Computed values

| formula | symmetry | system | functional | remark | result | expt. |
|---|---|---|---|---|---|---|
| rock-salt CdTe | Fm-3m | - | MS2 | - | density of states within about 0.2 eV of the Fermi level 0.401 states/eV per atom; mean Fermi velocity 5.407 10⁵ m/s | - |
| trigonal LiMo3S6 | P-3m1 | at 3 GPa | DFT-PBEsol | - | density of states within about 0.2 eV of the Fermi level 0.532 states/eV per atom | - |
| tetragonal Ru4HfTiSi4 | P4/mmm | - | BLYP | - | density of states within about 0.2 eV of the Fermi level 0.513 states/eV per atom | - |
| SnGeSi | P3m1 | -1% uniaxial strain along [11-20] | PBE+D3(BJ) | - | density of states within about 0.2 eV of the Fermi level 0.039 states/eV per atom; energy relative to the unstrained cell 0.748 meV/atom; uniaxial stress, positive in tension -0.923 GPa | - |
| cubic W | Im-3m | - | DFT-PBEsol | - | density of states within about 0.2 eV of the Fermi level 0.450 states/eV per atom; mean Fermi velocity 8.213 10⁵ m/s; shear modulus (Hill average) 157.6 GPa; Young's modulus (Hill average) 407.4 GPa; elastic constant C11 548.3 GPa; elastic constant C12 215.7 GPa | shear modulus 160.6 GPa (bcc), Young's modulus 411 GPa (isotropic), C11 533 GPa (bcc), C12 204.5 GPa (single crystal, 298 K) |
| orthorhombic Cr2PBr2I | Pmm2 | FM | r²SCAN+rVV10 | - | density of states within about 0.2 eV of the Fermi level 0.262 states/eV per atom; spin polarisation near the Fermi level 100 %; largest spin moment on one atom 3.433 μB | - |
| orthorhombic VHf2NbC4 | Pmmm | (001) in-plane biaxial strain of -3% | DFT (LDA) | - | density of states within about 0.2 eV of the Fermi level 0.360 states/eV per atom | - |
| rhombohedral ordered Zr0.25Hf0.75N | R-3m | - | SCAN | - | density of states within about 0.2 eV of the Fermi level 0.296 states/eV per atom | - |
| orthorhombic Ru3Ir | Pmm2 | (010) in-plane biaxial strain of +0.75% | DFT (r2SCAN) | - | density of states within about 0.2 eV of the Fermi level 0.793 states/eV per atom; mean Fermi velocity 5.934 10⁵ m/s; energy relative to the unstrained cell 3.337 meV/atom; mean in-plane stress, positive in tension 5.286 GPa | - |
| tetragonal NbCo2Ni | P4/mmm | - | DFT (r2SCAN) | - | density of states within about 0.2 eV of the Fermi level 0.325 states/eV per atom; mean Fermi velocity 3.623 10⁵ m/s; spin polarisation near the Fermi level -78.63 %; largest spin moment on one atom 0.650 μB | - |
| AuIn3 | I4/mmm | - | DFT-PBE | - | density of states within about 0.2 eV of the Fermi level 0.413 states/eV per atom; mean Fermi velocity 12.73 10⁵ m/s | - |
| monoclinic ZrSnSe4 | P2/m | at 4 GPa | PBE+D3(BJ) | - | density of states within about 0.2 eV of the Fermi level 0.216 states/eV per atom | - |
| cubic HfVMnOs | F-43m | - | DFT (r2SCAN) | doubtful | density of states within about 0.2 eV of the Fermi level 0.232 states/eV per atom | - |
| PbLaTi2O6 | R32 | on the lattice of PbLaFe2O6 | DFT-PBE | - | density of states within about 0.2 eV of the Fermi level 0.249 states/eV per atom | - |
| trigonal ZrTi2N3 | P-3m1 | lattice fixed to that of ZrV2N3 | DFT (r2SCAN) | - | density of states within about 0.2 eV of the Fermi level 0.323 states/eV per atom | - |
| orthorhombic Ag2CuSn | Pmm2 | +1% uniaxial deformation along [001], cell otherwise fixed | TPSS | - | density of states within about 0.2 eV of the Fermi level 0.275 states/eV per atom | - |